K3TaNb2O9 (Cm)
functional: WC
remark: doubtful: it includes the strain energy of another functional's geometry
formation energy from the elements: -2.7 eV atom⁻¹

NaYZr2O6 (Amm2), initial space group Cm
functional: optB88-vdW
remark: doubtful: it includes the strain energy of another functional's geometry
formation energy from the elements: -3.5 eV atom⁻¹

InSb3Te6 (R3m)
functional: PBE+D3(BJ)
formation energy from the elements: -0.2 eV atom⁻¹

W2Sn3S5Se5 (P3m1)
functional: LDA
formation energy from the elements: -0.4 eV atom⁻¹

Sb2Se3 (P61)
functional: PET-OMAD-S (machine-learned potential)
formation energy from the elements: -0.1 eV atom⁻¹
measured: Sb2Se3 (orthorhombic, Pnma): formation enthalpy -0.2645 eV/atom (298 K)

eta-Cu2In (P63/mmc)
functional: PBEsol
formation energy from the elements: 0.1 eV atom⁻¹
measured: formation enthalpy -24 kJ/mol (η)

high-temperature clinoenstatite (MgSiO3)
functional: MACE-MPA-0 (machine-learned potential)
formation energy from the elements: -3.0 eV atom⁻¹
measured: MgSiO3 (enstatite, Pbca): formation enthalpy -1550 kJ/mol (298 K)

In2Al3Sb2As3 (R3m)
functional: optB86b-vdW
remark: doubtful: it includes the strain energy of another functional's geometry
formation energy from the elements: -0.2 eV atom⁻¹

W3VS4Te4 (Pm)
functional: vdW-DF-C09
remark: doubtful: it includes the strain energy of another functional's geometry
formation energy from the elements: -0.5 eV atom⁻¹

CrNi3Ge2 (Pnma)
functional: PBE
formation energy from the elements: -0.2 eV atom⁻¹

V13Fe8Al9 (R3m)
functional: PBE
formation energy from the elements: -0.2 eV atom⁻¹

BaGe (Cmcm)
functional: PBE
formation energy from the elements: -0.6 eV atom⁻¹

Zr3Co2Al (Fd-3m)
functional: PBE
formation energy from the elements: -0.4 eV atom⁻¹

In4AlAs5 (R3m)
functional: PBEsol
formation energy from the elements: -0.2 eV atom⁻¹

LaLuAl2O6 (I-42m)
functional: PBE
formation energy from the elements: -3.3 eV atom⁻¹

HgZn5Te6 (Pm)
functional: rSCAN
remark: doubtful: it includes the strain energy of another functional's geometry
formation energy from the elements: -0.5 eV atom⁻¹